Calculated properties

Calculations on Sn2(CN2)3(10-10) surface in R-3c with r2SCAN yield a specific surface energy of 0.3 J m⁻².

Calculations on Ba2AcZr3AsO8 in Pmma with r2SCAN yield a mass density of 6.52 g/cm³, a signed distance to the hull of all other phases (positive above) of 57 meV/atom and an energy of cohesion of 6.66 eV/atom.

Calculations on Ni9Pt in Cmmm with r2SCAN yield a largest atomic magnetic moment of 0.85 Bohr magnetons, a saturation magnetization of 0.76 T, an abs(P(EF)) of 78 % and an energy of the lowest non-ferromagnetic order relative to the ferromagnetic state of 35 meV per magnetic atom.

With r2SCAN+D4, we obtain for Sc2TaS6(11-29) surface in R-3 a work function of 6.4 eV.

Calculations on KAlTe2 in I4/mcm with r2SCAN+rVV10 yield a magnetization M of 0.0 Bohr magnetons per atom.

With r2SCAN, we obtain for W4ReSi10 in I4/mmm a magnetization M of 0.0 Bohr magnetons per atom.

With r2SCAN+rVV10, we obtain for Ni12Ge3Se2 in I-4m2 a formation enthalpy of -0.2 eV/atom.

With r2SCANh, we obtain for ilmenite-type NiMnO3 in R-3 a volume per atom of 9 A^3/atom.

Calculations on Cs2ScHfO3N in P21/m with HSE06 yield a calculated VBM–CBM gap of 4.0 eV.

With r2SCAN, we obtain for a (100)-oriented surface of PbPdO2 (lead palladium oxide) in Imma (remark: on (100), nearest to O) an Ea(H2(g) dissociative adsorption, r2SCAN) of 0.68 eV, a DFT-r2SCAN reaction barrier for H2 dissociation from the adsorbed molecular precursor of 0.75 eV and a r²SCAN transition state energy for dissociative chemisorption of H2 of 0.68 eV.

With r2SCAN, we obtain for a neutral Y vacancy in Y2Os3BeSi4 in P-4m2 a change in net magnetic moment per vacancy of 0.00 Bohr magnetons.

Calculations on K4Sc2S5 in P21/c with HSE06 yield a calculated VBM–CBM gap of 2.9 eV.